Calculated properties

* (101) face of alpha-cristobalite SiO₂ carrying 4.9 hydroxyls per square nanometre as single silanols, Cl atom (bonded to Ta; Cl-Ta 2.35 Å; one of 4 alike) of intact adsorbed TaCl5, θ = 0.61 nm⁻²: r2SCAN on r2SCAN+rVV10 geometries atoms-in-molecules (AIM) charge on Cl in the ground state -0.57 e, final-state Bader charge of Cl, including the core-hole charge 0.08 e, Bader electrons gained by the adsorbate upon core-hole creation (overestimates the charge transfer) 0.09, highest minus lowest initial-state Cl 2p3/2 core-level shift (CLS) among like atoms 0.12 eV
* gas-phase reaction Al(N(CH3)2)2(CH3O) → Al(N(CH3)2)2 + CH3O: r2SCAN-D4//PBE0-D3(BJ) (remark: not checked against measurements) ΔH_rxn at 298 K 444.7 kJ mol⁻¹
* C2/m β-Ga₂O₃ with 1.67% Zr substitution on the Ga sublattice (6.3×10²⁰ dopants/cm³), neutral dopants periodically arranged on sites with 6-fold oxygen coordination, undoped lattice constants from r2SCAN, SOC omitted: LAK on r2SCAN geometries (remark: the same calculation in HSE06 missed its lab check) rigid-band blue shift of the absorption edge of the undoped host at the same electron density 0.828 eV, optical effective mass for the same electron doping modeled by a rigid Fermi-level shift in the undoped host 0.393 mₑ, unscreened plasma energy of the undoped host in the rigid-band approximation at the same electron concentration 1.49 eV
* amorphous InGaZnO_x (In/Ga/Zn molar ratio 5/1/3), In atom (bonded to 6 O; 3.40 Å from the defect) at interstitial H (charge -1; as H on metal; nearest metals In at 1.8 Å, In at 2.3 Å, In at 2.4 Å, Zn at 2.7 Å and In at 3.4 Å): r²SCAN (remark: such values missed their lab check, which had only other elements; a learned potential made the glass; usually not the lowest form at this charge; includes a lasting rearrangement of the glass) indium-115 quadrupolar coupling C_Q -147 MHz, η (EFG) 0.82